Computed values

## AgCd₂AlTe₄ in I4̄2m
LDA results
remark: without LO-TO splitting
maximum zone-center phonon frequency (no LO-TO splitting): 308 cm^-1

## indium orthoarsenate (InAsO₄) in I4₁/amd
MS0 results
heat of formation: -1.50 eV/atom
measured: InAsO4 (phase not stated): formation enthalpy -233.8 kcal/mol (298 K)